Simulation summary

Within r²SCAN, a (110)-oriented film of intermetallic ZrTaRu (about 11 Å thick, with Rh for the outermost Ru) is found to have a calculated energy band gap of 0.00 eV.
Within vdW-DF-cx, Sc2SbS (001) in #62 (19.6 Å film) is found to have a calculated energy band gap of 0.00 eV.
Within HSE, the (010) surface plane of cesium barium cadmium telluride Cs2BaCd2Te4 in #12 (4.7 Å film) is found to have a calculated energy band gap of 2.69 eV.
intermetallic ScFeIrRh (110) in #216 (8.7 Å film) was studied in PBEsol+DMFT, where its calculated energy band gap equals 0.00 eV.
Within HSE, the zinc copper chromium selenide ZnCuCr4Se8 in #216 is found to have a calculated energy band gap of 0.00 eV.
Within HSE06+D3(BJ), an ultrathin sheet of titanium zirconium tantalum selenide TiZrTaSe6 in #146 (2 layers) is found to have a calculated energy band gap of 0.00 eV.
Within r2SCAN+rVV10, HfZrTiVTe8 in #8 is found to have a calculated energy band gap of 0.00 eV.
Within N12-SX, the cesium aluminum hydride CsAlH2 in #63 is found to have a calculated energy band gap of 1.49 eV.
Within r²SCAN, Ir4Co2Ru3 in Immm is found to have a calculated energy band gap of 0.00 eV.
Within HSE, ordered Mg0.25Zn0.75S0.75Se0.25 (11-20) in #156 (3.9 Å film) is found to have a calculated energy band gap of 4.09 eV.
A (110) film of WRu2Si (about 8 Å thick (on the ordered crystal's own axes), with Co for the outermost Ru) was studied in HSE, where its calculated energy band gap equals 0.00 eV.
Within HSE, the (10-10) surface plane of cesium indium bromide CsInBr3 in #148 (4.7 Å film) is found to have a calculated energy band gap of 2.65 eV.
intermetallic Hf2Zr3Rh3 (100) in #71 (8.5 Å film) was studied in r²SCAN, where its calculated energy band gap equals 0.00 eV.
Within HSE06+D3, ordered Hf0.4Zr0.4Ti0.2Se2 in #8 is found to have a calculated energy band gap of 0.78 eV.
Within GGA-PBEsol, the (010) surface plane of zirconium iridium phosphide Zr2IrP in #11 (7.6 Å film) is found to have a calculated energy band gap of 0.00 eV.
The (11-20) surface of RuCo3 in P-6m2 (3.8 Å film) was studied in r²SCAN, where its calculated energy band gap equals 0.00 eV.
The (11-20) surface of ScZrSnC in P-6m2 (5.0 Å film) was studied in HSE03, where its calculated energy band gap equals 0.00 eV.
ordered Ca2NCl0.5I0.5 (11-20) in #166 (9.2 Å film) was studied in SOGGA, where its calculated energy band gap equals 1.17 eV.
Within HSE, Ba2HgSbBi in #36 is found to have a calculated energy band gap of 0.26 eV.
Within HISS, Au4Ag2Cd3 in C2/m is found to have a calculated energy band gap of 0.00 eV.
Within HSE, a (10-10)-oriented film of intermetallic Ba5Ca (about 13 Å thick ({11-20} on the underlying hexagonal axes), with Mg for the outermost Ba) is found to have a calculated energy band gap of 0.00 eV.
Within HSE, antiperovskite Mn4N is found to have a calculated energy band gap of 0.00 eV.
A (110)-oriented film of intermetallic IrCo2Al (about 7 Å thick, with Ag for the outermost Al) was studied in SOGGA, where its calculated energy band gap equals 0.00 eV.
intermetallic Pt3Au2Cu2 in #2 was studied in HSE, where its calculated energy band gap equals 0.00 eV.
Within HSE12s+SOC, ordered ScZr0.5Ti1.5NbC4 in #12 is found to have a calculated energy band gap of 0.00 eV.
Zr5NbAu2 in P-4m2 was studied in r²SCAN, where its calculated energy band gap equals 0.00 eV.
The (100) surface of ZrNb2N in P4/nmm (4.9 Å film) was studied in MS0, where its calculated energy band gap equals 0.00 eV.
Within TASK, α-Mg2C3 is found to have a calculated energy band gap of 2.60 eV.
the strontium iridium gallium germanide SrIr4Ga2Ge4 in #121 was studied in HSE, where its calculated energy band gap equals 0.36 eV.
Within HSE06+D3, an ultrathin sheet of SnP2O6F2 in #147 (1 layer) is found to have a calculated energy band gap of 6.82 eV.
trirutile ZnTa2O6 (001) (18.3 Å film) was studied in HSE, where its calculated energy band gap equals 4.05 eV. In experiments on bulk ZnTa2O6 (Pbcn), the band gap is 4.36 eV.
The (110) surface of VPt4Pd2 in C2/m (10.5 Å film) was studied in optPBE-vdW, where its calculated energy band gap equals 0.00 eV.